We ran vdW-DF2 on SnGe4Si7 (No. 156) and found that its formation energy is 0.09 eV per atom.
When Nb2Ga3 (No. 2) is calculated with PBEsol+DMFT, the largest lasting moment of a d shell in the paramagnet is 0.089 μB, the largest instantaneous moment of a d shell is 1.726 μB and the mass enhancement of the quasiparticles is 1.082.
When Cr2Al9 (No. 14) is calculated with r2SCAN, the density is 3.448 g/cm³, the mean distance to the nearest neighbour is 2.545 Å, the lattice constant a is 5.034 Å, the lattice constant b is 7.383 Å, the lattice constant c is 8.994 Å and the β of the conventional cell is 92.04 °.
We ran rev-vdW-DF2 on AuNCO (Pm) and found that its density is 6.837 g/cm³, its mean distance to the nearest neighbour is 1.421 Å, its lattice constant a is 3.506 Å, its lattice constant b is 6.172 Å, its lattice constant c is 5.365 Å and its β of the conventional cell is 90.17 °.
When a sheet of B2NSb is calculated with HSE06, the ionization energy is 5.01 eV.
We ran vdW-DF-C09 on Hg2Sn2TeSSe2 (Cm) (remark: doubtful: it includes the strain energy of another functional's geometry) and found that its formation energy is -0.36 eV per atom.
We ran HSEsol on Ti2V3Fe (R-3m) (remark: without LO-TO splitting) and found that its highest zone-center phonon is 421 cm⁻¹.
When Ni7LiCu4 (No. 25) is calculated with optB88-vdW (remark: doubtful: it includes the strain energy of another functional's geometry), the formation energy is 0.01 eV per atom.